Simulation summary

LiAg$_{2}$Ga in Fm$\bar{3}$m, (110) face, 6.8 Å thick layer
functional: PBEsol
remark: doubtful
electronic DOS in a window of about ±0.2 eV centered on the Fermi energy: 0.391 states/eV per atom

Ni$_{3}$Al$_{4}$ in C2/m, (001) face, 13.6 Å thick layer
functional: AM05
electronic DOS in a window of about ±0.2 eV centered on the Fermi energy: 0.501 states/eV per atom

YNi$_{2}$B$_{2}$C (yttrium nickel borocarbide) in I4/mmm
functional: PBE
electronic DOS in a window of about ±0.4 eV centered on the Fermi energy: 0.393 states/eV per atom

ordered ZnS$_{0.25}$Se$_{0.5}$Te$_{0.25}$ in P3m1, (11$\bar{2}$0) face, 6.1 Å thick layer
functional: PBE
valence band maximum below the vacuum level: 5.7 eV

Ba$_{3}$Sc$_{2}$O$_{6}$ in I4/mmm, (101) face, 4.0 Å thick layer
functional: PBEsol
electron affinity χ: 1.4 eV

Sb$_{3}$GaSe$_{4}$Te$_{2}$, neutral Te-on-Sb antisite defect (next to 6 Se) in a sheet, 20 atoms per supercell
functional: PBE
vertical distance between the top and bottom atoms: 8.123 Å
average outward relaxation of the first-neighbor shell around the defect: -0.025 Å
largest displacement of a host atom: 0.226 Å

TiMnO$_{3}$-II, neutral Mn-on-Ti antisite defect, 40 atoms per supercell
functional: PBEsol
total magnetic moment per cell: 2.998 μ_B
largest local spin magnetic moment μ$_{spin}$: 4.140 μ_B

reidite-type hafnium silicate, (001) face, 10.5 Å thick layer
functional: RPBE
valence band maximum below the vacuum level: 7.2 eV

Co (cobalt) in Fm$\bar{3}$m, (110) face, 5.0 Å thick layer
functional: PBE
surface energy γ: 2.4 J m-2
expt.: Co (Fm-3m): mean surface energy = 2.282 J/m² (high temperature, near melting point)

rock-salt ZrN in Fm-3m, (001) surface, 9.2 Å film
functional: PBE
average nearest-neighbor distance: 2.215 Å
film thickness measured between the outermost atomic centers: 6.946 Å
minimum atomic pair distance r$_{min}$: 2.135 Å

PtCuAl$_{2}$ in P4/mmm, neutral Cu-on-Pt antisite defect, 32 atoms per supercell
functional: PBEsol
average outward relaxation of the first-neighbor shell around the defect: -0.018 Å
largest displacement of a host atom: 0.066 Å

AgAuF$_{4}$ (silver tetrafluoroaurate) in I4/mcm, neutral Ag vacancy, relative to the pure elements, supercell of 24 atoms
functional: r2SCAN
ΔE$_{f}$: 1.9 eV

MgMnMo2N4 in P-3m1
functional: PBEsol
electronic DOS in a window of about ±0.4 eV centered on the Fermi energy: 0.296 states/eV per atom
spin polarization ratio near the Fermi energy: -0.37 %
G$_{H}$: 187.5 GPa
E$_{VRH}$: 460.7 GPa
c$_{11}$: 563.5 GPa
c$_{12}$: 163.9 GPa

ordered Sn$_{0.25}$Si$_{0.75}$O$_{2}$ in Immm
functional: r2SCAN
a: 5.635 Å
b-axis length: 6.039 Å
c lattice constant: 6.246 Å

AlGa$_{2}$P$_{3}$ in Cmc2$_{1}$, (100) face, 5.8 Å thick layer
functional: rSCAN
remark: doubtful: it includes the strain energy of another functional's geometry
surface energy γ: 0.8 J m-2

LaAl4 in I4/mmm
functional: PBE
formation energy from the elements: -0.4 eV per atom
expt.: LaAl4 (phase not stated): formation enthalpy = -42.2 kcal/mol (298 K)

AuCrO$_{2}$ in R$\bar{3}$m, Zn replacing Au, 14.3% Zn substitution
functional: PBE
a: 3.013 Å
c lattice constant: 18.61 Å
mean dopant–neighbour distance over the 2 closest atoms: 2.130 Å
lattice volume change on a per-atom basis: -0.999 %

GaS (gallium(II) sulfide), free-standing 2D crystal
functional: PBEsol
electron affinity χ: 3.8 eV

C (carbon), P at a substitutional site in a sheet, on 1 of 32 sublattice sites
functional: RPBE
valence band maximum below the vacuum level: 4.3 eV

ordered Hg$_{0.8}$Zn$_{0.2}$Se in R3m, Ga replacing Hg (site 1 of 4), 25% Ga substitution
functional: PBEsol
a: 4.266 Å
c lattice constant: 51.68 Å
mean dopant–neighbour distance over the 4 closest atoms: 2.534 Å
lattice volume change on a per-atom basis: -1.795 %

ordered Zn$_{0.25}$Cd$_{0.75}$Te in P$\bar{4}$3m
functional: LDA
bulk modulus B: 48 GPa

BaTe3 in P-421m, (100) surface, 11.9 Å film
functional: HSE06
calculated minimum direct band gap: 1.564 eV

r-boron nitride, free-standing 2D crystal, number of layers: 2
functional: PBEsol
m$_{h}$* (harmonic average over directions): 1.273 m_e

hexagonal cesium magnesium chloride, (11$\bar{2}$0) face, 14.9 Å thick layer
functional: PBE
average nearest-neighbor distance: 2.713 Å
film thickness measured between the outermost atomic centers: 14.33 Å
minimum atomic pair distance r$_{min}$: 2.450 Å